Simulation summary

hydroxylated α-cristobalite SiO2(101) (single silanols, 4.9 OH/nm²), band of the antisymmetric C-H stretch of CH3 bonded to N (the higher in wavenumber of 2 such; 3 modes per cell) at the reacting site before the step O-Hf(C5H5)(NMe2)2* → O-HfH(C5H5)(NMe2)* + MeN=CH2 (earlier: HfCp(NMe2)3 binds at O-H and loses NMe2 as HNMe2), 1.6 nm² supercell | DFT-PBEsol (remark: not checked against measurements) | out-of-plane IR intensity per cell 4.9 km/mol
β-Si3N4(0001) with 6.0 NH2 and 6.0 NH per nm², band of the bend of NH bonded to Hf and Si (one mode per cell) at the reacting site after the step N-H* + Hf(MeCp)2Me(OMe) → N-Hf(MeCp)2(OMe)* + CH4, 1.5 nm² cell | DFT-PBEsol (remark: not checked against measurements; the product may have lower forms) | out-of-plane IR intensity per cell 40 km/mol